formula & space group & case & method & remark & result \\
\hline
monoclinic ZrO2 & P21/c & Ti on Zr's site next to interstitial O, charge -2, atom: Zr with 8 O at 2.07 to 2.40 Å, 2.1 Å from the defect & HSE06 ΔSCF on r2SCAN geometries & such values missed their lab check, which had only other elements & core-level Zr 3d binding-energy shift (relative to the perfect crystal) -0.61 eV \\
orthorhombic Hf0.5Zr0.5O2 between W(001) electrodes & - & Zr atom (bonded to 6 O at 2.07 to 2.53 Å and 1 H at 2.31 Å; bonded to the added H; 2.5 Å into the orthorhombic Hf0.5Zr0.5O2 from the electrode's outer plane that the polarization points away from) at interstitial H (1.5 Å into the orthorhombic Hf0.5Zr0.5O2 from the electrode's outer plane that the polarization points away from) in a stack & PBEsol ΔSCF on r2SCAN geometries & atoms' shifts narrowly missed their lab check; one small model of the interface; without the defect, a final state screened by an electron from the metal, up to 1 eV under the poorly screened one; a final state screened by an electron from the metal, up to 1 eV under the poorly screened one & core-level Zr 3d binding-energy shift (relative to the same atom without the defect) 0.21 eV; initial-state part of the Zr 3d shift (relative to the same atom without the defect) 0.12 eV; final-state (screening) part of the Zr 3d shift (relative to the same atom without the defect) 0.09 eV \\